Calculated properties

Calculations on orthorhombic Ag3AsSe4 (Pmn2_1, No. 31) with HSE06 with spin-orbit coupling where it matters, at 300 K yield a hole density-of-states effective mass (HSE06) of 1.53 m₀. Calculations on spinel zinc gallate with hybrid DFT (HSE06) yield a theoretical direct gap Eg^dir of 4.56 eV and a theoretical energy gap including spin-orbit interaction of 4.36 eV. Calculations on monoclinic CuS3Sb (P2_1/c, No. 14) with HSE06+D3 yield an average volume per atom of 20.4 Å³/atom. Calculations on orthorhombic In6LaNi3 (131) (Pmmn, No. 59) (treated as non-magnetic) with DFT (r2SCAN) yield a surface energy of 1.04 J m⁻². With DFT (r2SCAN), we obtain for tetragonal Al8Fe4Th (I4/mmm, No. 139) an absorption length at 30.4 nm (TDDFT) of 46.3 nm, an absorption length at 58.4 nm (TDDFT) of 23.0 nm, a TD-DFT reflectivity R at λ = 30.4 nm of 0.39 % and a TD-DFT reflectivity R at λ = 58.4 nm of 5.7 %. Calculations on monoclinic C6Ti5V (C2/m, No. 12) with r2SCAN, harmonic yield a highest phonon frequency calculated with r2SCAN of 750 cm^-1, a lowest cell-doubling phonon frequency (r2SCAN, negative if imaginary) of 145 cm^-1, an upper-to-lower edge frequency ratio of the lowest phonon band gap (r2SCAN, 1 if no gap) of 1.06 and a volumetric heat capacity at 298 K in the harmonic approximation (r2SCAN) of 2.853 MJ/(m³·K). Calculations on tetragonal PtTa (P4/mmm, No. 123) with DFT (r2SCAN) yield a modulus of rigidity (G) of 129 GPa and a tensile modulus of 333 GPa. Calculations on orthorhombic Ca2HfO4 (Pbam, No. 55) with Boltzmann equation in r2SCAN yield a r2SCAN BTE coherent share of κ_lat at room temperature of 4.24 %, a ratio of maximum to minimum directional lattice thermal conductivity at room temperature from the Boltzmann transport equation with the r2SCAN functional of 2.43, a κ_lat along the lowest-conductivity axis (T = 300 K, BTE, r²SCAN) of 6.10 W/m·K, a r2SCAN average phonon linewidth-to-frequency ratio at room temperature of 1.9 % and a directionally averaged lattice contribution to the thermal conductivity at room temperature (DFT, r2SCAN) of 9.2 W/m·K. With r2SCAN+rVV10, we obtain for tetragonal Hg4SSe2Te (I-42m, No. 121) a total magnetic moment per atom of 0.00 μB per atom. Calculations on In4AsSe3 (I4/mmm) with r2SCAN+rVV10, from the optical spectrum yield a conduction-electron plasma energy of 6.30 eV. Calculations on cubic MnNb (Pm-3m, No. 221) with DFT (r2SCAN) yield a B0 of 233 GPa. With DFT (r2SCAN), we obtain for HfZrC (Imma) a ΔHf of -0.75 eV atom⁻¹.